Calculated properties

Hf(N(CH3)2)2(NH2) adsorbed on Hf/N-terminated HfN(100) was studied in rev-vdW-DF2 (remark: the program warned about an electronic state), where its shortest bond from adsorbate Hf to surface N equals 2.07 Å, its shortest bond from adsorbate Hf to surface Hf equals 3.11 Å, its shortest bond from adsorbate N to surface Hf equals 2.31 Å, its longest Hf-N bond length within the adsorbate equals 2.25 Å and its C-N bond length within the adsorbate equals 1.47 Å.

HfI4 on NH-terminated TiN(111), with 1 ML NH in the next-layer N sites (coverage 1.08 per nm², intact) was studied in vdW-DF2 (remark: an idealized termination), where its shortest bond from adsorbate Hf to surface N equals 2.30 Å.

HfCl4 adsorbed on bare β-Si3N4(10-10) (coverage 0.76 per nm², intact) was studied in r2SCAN+rVV10 (remark: partly dissociated, with a bond stretched by over 18%; at best metastable, as a reacted form is lower in r2SCAN+rVV10), where its shortest bond from adsorbate Hf to surface N equals 2.33 Å, its shortest bond from adsorbate Cl to surface Si equals 2.13 Å and its largest change in Hf-Cl bond length on adsorption equals 0.470 Å.

Hf(NMe2)4 adsorbed on bare β-Mo2N(001) (coverage 0.69 per nm², intact) was studied in vdW-DF2 (remark: the surface is metastable, as it has a lower form), where its shortest bond from adsorbate Hf to surface N equals 2.33 Å.